{"formula": "amorphous phase of InGaZnO₄ (270 K/ps quench)", "case": "O atom (bonded to 1 In, 1 Ga and 2 Zn; 3.22 Å from the defect) at an O vacancy (charge 0; the missing O was bonded to 1 In and 2 Zn; nearest metals Zn at 1.7 Å, Zn at 1.7 Å, In at 2.5 Å, Ga at 3.6 Å and Zn at 3.6 Å)", "xc": "HSE06 on r2SCAN geometries", "remark": "such values missed their lab check; a learned potential made the glass", "quadrupole coupling C_Q of ¹⁷O [MHz]": -3.68}